DFT results

| crystal | space group | case | theory | remark | result |
|---|---|---|---|---|---|
| gas-phase dissociative electron attachment e⁻ + RhCp(C4H6) → Rh(C4H6) + Cp⁻ | - | ligand: butadiene | B2GP-PLYP-D3(BJ)//ωB97X-D3(BJ) | not checked against measurements | 0 K thermochemical threshold energy 2.98 eV |
| interstitial N at the coincidence interface of Si-terminated CoSi2(111) with N-terminated wurtzite AlN(000-1) | - | 1.10 nm² of interface per solute atom, surface cell ratio 9:13, relative rotation 13.9°, residual AlN strain 0.7% / 0.7% | DFT-r2SCAN | not checked against measurements; an idealized interface, with no sites tried inside the AlN; the conductor would break within itself first | E_seg,FS (interstitial site in bulk CoSi2, solute on the CoSi2 fracture surface, negative if favourable) -1.31 eV |
| single Cu adatom at a B step (with a triangular microfacet) of fcc Co(111) | - | - | transition-state theory on r2SCAN+rVV10 with RPBE's prefactor | this method missed its lab check on barriers | interlayer mass-transport rate per path, hopping mechanism, downward, at 25 °C 3100 s⁻¹; interlayer mass-transport rate per path, hopping mechanism, downward, at 100 °C 170000 s⁻¹; interlayer mass-transport rate per path, hopping mechanism, downward, at 250 °C 1.8e+07 s⁻¹; interlayer mass-transport rate per path, hopping mechanism, downward, at 400 °C 2.3e+08 s⁻¹ |
| reaction Ti(CH3)Cl3* + Si* → Ti(CH3)Cl2* + SiCl* on Si-terminated C49-TiSi2(021) (axes a < c < b) | - | - | harmonic transition-state theory on r2SCAN+rVV10//rev-vdW-DF2 | the same calculation in rev-vdW-DF2 missed its lab check on barriers | common logarithm of the rate constant of the forward reaction in s⁻¹ per site, at 200 °C and unit coverages 7.1; common logarithm of the rate constant of the forward reaction in s⁻¹ per site, at 300 °C and unit coverages 7.9; common logarithm of the rate constant of the forward reaction in s⁻¹ per site, at 400 °C and unit coverages 8.5 |
| gaseous SiCl2(OEt) | - | name: dichloro(ethoxo)silicon | ωB97M-V//ωB97X-D3(BJ) | - | Si 3p character of the excess-electron orbital in the relaxed anion 33 %; Si 3s character of the excess-electron orbital in the relaxed anion 33 %; Cl 3p character of the excess-electron orbital in the relaxed anion 27 %; rms radius of the anion orbital holding the extra electron after geometry relaxation 1.9 Å |
| am-SiO2 with a surface OH concentration of 4.1 per nm² | - | O atom (in C3H9O3Si; bonded to C and Si; one of 2 alike) of the adsorbed product of the step O-H* + SiPh(OMe)3 → O-Si(OMe)3* + C6H6, areal coverage of 0.69 per square nanometer | r2SCAN+rVV10 | one small patch, and a learned potential made the glass; the surface is metastable, as it has a lower form; the product may have lower forms | bond distance R(O–C) 1.43 Å; bond distance R(O–Si) 1.61 Å; height above the topmost non-hydrogen atom of the adsorbate-free surface 1.4 Å |
| gas-phase ligand exchange Cu(acac)2 + SiH2Cl2 → CuH(acac) + SiHCl2OC(CH3)(CHC(CH3)(O)) | - | acac: acetylacetonate | PW6B95-D3(BJ)//ωB97X-D3(BJ) | not checked against measurements | heat of reaction ΔH at 298 K 74.9 kJ/mol |
| Ru | Fm-3m, no. 225 | lead on a ruthenium site at a coherent twin boundary (CTB) on (111) | RPBE on r2SCAN geometries | not checked against measurements; the reference site may not be converged | ΔE_seg (site adjacent to the fault plane, nearest position, negative = segregation favored) 0.553 eV; segregation energy at the lowest-energy site near the fault (negative = bound) -0.039 eV |
| Cu | - | H_i defect, minimum-energy geometry along the jump path | DFT-r2SCAN | the same calculation in PBEsol missed its lab check | one third of the trace of the isotropic elastic dipole tensor, Tr(P)/3 (positive if the defect expands the lattice) 2.6 eV |
| Pt(111)/wz-Al0.67Sc0.33N(0001)/Pt(111) heterostructure under short-circuit conditions | - | 8 cation planes thick, ordered alloy with zigzag chains of the rarer cation, fcc Pt strained to fit the film, abrupt single-domain model, with 1/3 N removed for each outermost cation at its top interface, polarized away from the top interface, planes counted from the interface that the polarization points away from | r2SCAN+rVV10 | not checked against measurements | average cation charge from Bader analysis in cation layer 7 2.23 e; average cation charge from Bader analysis in cation layer 8 2.18 e |
| CH3C on Mo(111) | - | supercell area of 1.2 nm² | rev-vdW-DF2 | a forced packing, past saturation | average formation energy per adsorbate at a coverage of 11.6 nm⁻², relative to gas-phase CH4 and H2 2.05 eV |
| reaction SiClF3(a) → SiF3(a) + Cl(a) on PtSi(011), Si termination, b < a < c axis convention | - | - | harmonic transition-state theory on RPBE//rev-vdW-DF2 | the reactant is unbound in this method, so this means little | log10 of the rate constant of the forward reaction in s⁻¹ at 200 °C 3.8; log10 of the rate constant of the forward reaction in s⁻¹ at 300 °C 5.2; log10 of the rate constant of the forward reaction in s⁻¹ at 400 °C 6.2 |
| bare alpha-Al2O3 (0001) | - | surface Al atom (bonded to 3 O, and to C and Zn of the adsorbate; 0.3 Å above the adsorbate-free surface's top heavy atom) beside intact adsorbed ZnEt2, areal coverage of 0.73 per square nanometer | HSE06 ΔSCF on r2SCAN+rVV10 geometries | its lab check passed, but had no case like this; at best metastable, as a reacted form is lower | ΔBE(Al 2p3/2) vs. the substrate peak 0.20 eV |
| beta-Ga2O3 | - | (S_O–V_O) defect complex, charge +2, on the O site with 4 Ga at 1.87 to 2.07 Å and the O site with 3 Ga at 1.84 to 1.94 Å, atom: O with 4 Ga at 1.88 to 2.06 Å, 4.6 Å from the defect | PBEsol ΔSCF on r2SCAN geometries | such values missed their lab check | O 1s core-level shift relative to the same site in the perfect crystal 1.09 eV; O 1s binding energy minus its site-averaged value in the defect-free lattice 0.87 eV |
| isolated neutral He–N diatomic system | - | lowest-energy state found, separate α and β spatial orbitals | scalar-relativistic r2SCAN | - | net number of unpaired electrons at 1.2 Å 1; net number of unpaired electrons at 1.3 Å 3; net number of unpaired electrons at 1.4 Å 3; net number of unpaired electrons at 1.5 Å 3; net number of unpaired electrons at 1.6 Å 3; net number of unpaired electrons at 1.8 Å 3 |
| exchange reaction Rh(CH2CHCH2)(CO)2(g) + BH3(g) → RhH(CO)2(g) + BH2CH2CHCH2(g) | - | - | PW6B95-D3(BJ)//ωB97X-D3(BJ) | not checked against measurements | ΔHTS (298 K, singlet, step 1 of 2, vs. separated reactants) -14.4 kJ/mol |